Compound & Symmetry & Theory & Mean atomic volume [Å³ per atom] \\
\hline
monoclinic Tl$_2$MoF$_5$ & #15 & r2SCAN+U & 18 \\